DFT results

Formula & System & Functional & Remark & Gallium-69 contact hyperfine constant [MHz] & Ga-69 dipolar hyperfine constant A_dip (A∥ = A_iso + 2A_dip) [MHz] \\
\hline
GaN (gallium nitride) & interstitial gold atom (Au_i), charge 0, spin 1/2, about C1 symmetry, nucleus: Ga with 4 N at 1.93 to 1.96 Å, 3.46 Å from the atom with the most spin & DD-PBE0 on HSE06 geometries & the isotropic part lacks core polarization & 97.4 & 4.41 \\